Si-terminated TaSi₂(10-12) with one Ta atom 3.3 Å below the surface replaced by Ru / rev-vdW-DF2 / closest ruthenium–tantalum contact distance: 3.14 Å